First-principles data

Calculations on Cl on O's site in BaSr2O3 (P-3m1) (site 1b at 0 0 0.5) with r2SCAN with HSE06 band edges (remark: further charges may be stable) yield a transition level above valence band (+1/0) of 4.14 eV and a transition level below conduction band (+1/0) of 0.01 eV.

With HSE06, we obtain for interstitial H in AgIn2AsS2 (I-4m2) a transition level above valence band (+1/0) of 0.80 eV and a transition level below conduction band (+1/0) of 0.00 eV.

Calculations on Va_Mg in ordered Mg0.5Cd0.5SiP2 (I-4) with DD-RSH-CAM (remark: further charges may be stable) yield a transition level above valence band (+4/+3) of 0.39 eV, a transition level below conduction band (+4/+3) of 1.81 eV, a transition level above valence band (+3/0) of 0.51 eV, a transition level below conduction band (+3/0) of 1.70 eV, a transition level above valence band (0/-1) of 0.67 eV and a transition level below conduction band (0/-1) of 1.54 eV.

With r2SCAN with HSE06 band edges, we obtain for Ti vacancy in Zn2TiO4 (P4322) (in the growth that favours it most) (remark: further charges may be stable) a formation energy with Fermi level in mid gap of 4.58 eV.